Task: estimate the ωB97M-V/SMD//B3LYP-D4 result for the third transition state in the aqueous oxidation of the Si-As bond of SiH2(OH)-AsH2 (a cluster model of arsenic-doped silicon) by H2O2 with F⁻ (3 further explicit waters, etchant at 1 mol/L, its parts already together, multistep oxidation; at this point: As-O forms, O-O breaks and 2 H transfers).
Answer: intrinsic atomic orbital charge on the central Si 1.45 e and intrinsic atomic orbital charge on the leaving As -0.65 e